First-principles data

1. SrZrSb in I4/mmm: hybrid DFT (HSE06) lowest optical phonon at the zone centre (negative if imaginary) 78.68 cm⁻¹
2. InCrO2 in R-3m, +1.5% biaxial strain in the (11-20) plane, other dimensions held: hybrid DFT (HSE06) lowest optical phonon at the zone centre (negative if imaginary) 71.91 cm⁻¹